{"compound": "ZrMnAl", "space_group": "Amm2", "method": "r2SCAN", "electrons per atom (filled shells, Zr 4d)": 3.2, "band centre from the Fermi level (filled shells, Zr 4d) [eV]": -1.70, "electrons per atom (filled shells, Mn 3d)": 5.6, "band centre from the Fermi level (filled shells, Mn 3d) [eV]": -2.93, "electrons per atom (filled shells, Al 3p)": 2.5, "band centre from the Fermi level (filled shells, Al 3p) [eV]": -3.01}
{"compound": "MgGa2", "space_group": "P6/mmm", "method": "r2SCAN", "elastic constant (C11) [GPa]": 79.7, "elastic constant (C12) [GPa]": 61.4, "elastic constant (C13) [GPa]": 44.7, "elastic constant (C33) [GPa]": 76.1, "elastic constant (C44) [GPa]": 16.9}
{"compound": "CrCo3", "space_group": "Pmmn", "method": "r2SCAN", "unscreened plasma energy of free electrons [eV]": 4.20, "least unscreened plasma energy over polarisations [eV]": 3.66, "lowest plasmon [eV]": 12.33, "plasmonic quality −ε1/ε2 at 633 nm": 0.09, "sunlight absorbed by an opaque piece [%]": 34, "daylight through a 10 nm film [%]": 11}
{"compound": "LaZn3Ge", "space_group": "Cmcm", "method": "r2SCAN", "electrons per atom (filled shells, Ge 4s)": 1.6, "band centre from the Fermi level (filled shells, Ge 4s) [eV]": -8.87, "electrons per atom (filled shells, Ge 4p)": 3.6, "band centre from the Fermi level (filled shells, Ge 4p) [eV]": -2.96}
{"compound": "La4As2PS", "space_group": "P2/m", "method": "r2SCAN+rVV10", "elastic constant (C11) [GPa]": 135, "elastic constant (C12) [GPa]": 41.1, "elastic constant (C13) [GPa]": 55.3, "elastic constant (C22) [GPa]": 136, "elastic constant (C23) [GPa]": 55.9, "elastic constant (C33) [GPa]": 120}
{"compound": "Ti2Ir3Zn", "space_group": "P4/mmm", "method": "r2SCAN", "states at the Fermi level [per eV per atom]": 0.62}
{"compound": "ZrRhPt6", "space_group": "P4/mmm", "method": "r2SCAN", "mean Bader charge (Zr) [e]": 1.95, "mean Bader charge (Rh) [e]": 0.27, "mean Bader charge (Pt) [e]": -0.37}
{"compound": "Sr3Mn2VO9", "space_group": "P2/c", "method": "r2SCAN+U", "electron mass (at 4° from [101]) [m_e]": 0.25, "electron mass (at 24° from [10−1]) [m_e]": 2.1, "electron mass (along b) [m_e]": 35}